DFT results

| formula | symmetry | method | result |
|---|---|---|---|
| MnPdAl2 | P4/mmm | r2SCAN | shortest Mn–Al bond length 2.64 Å; shortest Pd–Al bond length 2.64 Å |
| C13H10Cl2O3 | P-1 | r2SCAN+rVV10 | shortest H–O bond length 0.98 Å; shortest C–H bond length 1.08 Å; shortest C–O bond length 1.24 Å; distance between nearest carbon atoms 1.37 Å; shortest C–Cl bond length 1.73 Å |
| C4H16B2N2 | P-1 | r2SCAN+rVV10 | shortest C–H bond length 1.09 Å; shortest H–B bond length 1.21 Å; shortest C–N bond length 1.47 Å |
| Nb3RhIr2 | P4/mmm | r2SCAN | shortest Nb–Ir bond length 2.79 Å; shortest Nb–Rh bond length 2.79 Å |
| RaU2O7 | I4_1/amd | r2SCAN | shortest U–O bond length 1.87 Å; shortest Ra–O bond length 2.93 Å |
| Fe2MnAl | P4/mmm | r2SCAN | shortest Fe–Al bond length 2.59 Å; distance between nearest manganese atoms 2.64 Å |
| RbBa2OsO5 | Immm | r2SCAN | shortest Os–O bond length 1.97 Å; shortest Ba–O bond length 2.65 Å; shortest Rb–O bond length 3.09 Å |
| InAl2Br8 | C2/m | r2SCAN+rVV10 | shortest Al–Br bond length 2.26 Å; shortest In–Br bond length 2.91 Å |
| Ba2ZnGa2 | C2/m | r2SCAN | distance between nearest gallium atoms 2.46 Å; shortest Zn–Ga bond length 2.63 Å; shortest Ba–Zn bond length 3.32 Å; shortest Ba–Ga bond length 3.34 Å |
| Lu2CI2 | P-3m1 | r2SCAN+rVV10 | shortest Lu–C bond length 2.51 Å; shortest Lu–I bond length 3.03 Å |
| Li4CaP2 | R-3m | r2SCAN | shortest Li–P bond length 2.44 Å; shortest Ca–P bond length 3.08 Å |
| CsFeCl3·2H2O | Pcca | r2SCAN+U | shortest O–H bond length 0.98 Å; shortest Fe–O bond length 2.14 Å; shortest H–Cl bond length 2.18 Å; shortest Fe–Cl bond length 2.49 Å; shortest Cs–Cl bond length 3.49 Å |